Crystal	Space group	Case	Functional	Remark	Result
SnGeSi4	P3m1	at 4 GPa	PBE0	-	theoretical band gap 1.27 eV
KNaZn2P2	P-3m1	-	HSE	-	theoretical band gap 1.85 eV
Nb₄Ir₄Ga₂BiSb	I-4, no. 82	-	HSEsol	-	theoretical smallest direct gap 1.022 eV; hole mass (harmonic mean over directions) 0.445 m_e; shear modulus (Hill average) 82.99 GPa; Young's modulus (Hill average) 219.2 GPa; elastic constant C11 299.8 GPa; elastic constant C12 157.1 GPa
In2GaAl2Sb5	R3m	at 1 GPa	PET-OMat-S (machine-learned potential)	without LO-TO splitting	top optical phonon 314 cm-1
ordered Ge₃.₅Si₂.₅C	R3m, no. 160	-	SevenNet-l3i5 (machine-learned potential)	-	elastic constant C44 34.80 GPa; Poisson's ratio (Hill average) 0.335; Vickers hardness (empirical estimate) 4.656 GPa; longitudinal speed of sound in a polycrystal 5.433 km/s; transverse speed of sound in a polycrystal 2.708 km/s; elastic Debye temperature 339.1 K
La₂AsTe	P4/mmm, no. 123	-	N12	-	bulk modulus 62 GPa
BaSrCaFeS₆	F-43m, no. 216	-	HSE	-	net moment 0.40 μB/atom
Hf3ZrIn2	P-3m1	-	HSE	-	energy of formation -0.19 eV/atom
copper nickel oxide (CuNiO₂)	C2/m, no. 12	(001)-plane biaxial strain: -1%	r²SCAN	doubtful	volume 9.4 Å³/atom
HfZrTa4	F-43m	-	r2SCAN+rVV10+SOC	-	energy of formation 0.10 eV/atom
Hf₂GeTiO₈	Cmm2, no. 35	with the lattice vectors of Hf₂ZrTiO₈	DD-RSH-CAM	-	theoretical smallest direct gap 4.759 eV
lanthanum nickel phosphide (LaNi₂P₂)	I4/mmm, no. 139	-	PET-OMAD-S (machine-learned potential)	-	bulk modulus 120 GPa
ordered Hf₀.₅Ti₀.₅Cu₂In	P4/mmm, no. 123	-	OFR2	-	energy of formation -0.18 eV/atom
gallium aluminum antimonide (GaAl₆Sb₇)	R3m, no. 160	-	LDA	-	mean electron mass 0.09 m_e
PtSSe	Pmn2₁, no. 31	-	r2SCAN+rVV10	-	lowest optical phonon at the zone centre (negative if imaginary) 25.29 cm⁻¹
Be₂Si₂BiSb₃	C2, no. 5	-	PET-OMAD-S (machine-learned potential)	-	shear modulus (Hill average) 33.44 GPa; Young's modulus (Hill average) 83.48 GPa; highest zone-centre vibration of the computed cell 501.0 cm⁻¹; energy of mixing from BeSiSb2 and BeSiBi2 in the I-42d structure 2.404 meV/atom; Poisson's ratio (Hill average) 0.248; longitudinal speed of sound in a polycrystal 4.282 km/s